First-principles data

We ran HSE06 on the B_C-B_Si associate in 4H-silicon carbide (4H polytype, charge -1, spin 1/2, on the hexagonal site of Si and the quasi-cubic site of C, about Cs symmetry, nucleus: C with 4 Si at 1.88 to 1.91 Å, 3.14 Å from the atom with the most spin, mean of 2 alike) and found that its principal ¹³C hyperfine coupling constant of smallest magnitude is 5.99 MHz, its ¹³C hyperfine tensor eigenvalue with the second-largest absolute value is 6.18 MHz, its largest-magnitude principal value of the ¹³C hyperfine tensor is 17.1 MHz and its core polarisation term of the ¹³C isotropic HFCC is -3.97 MHz.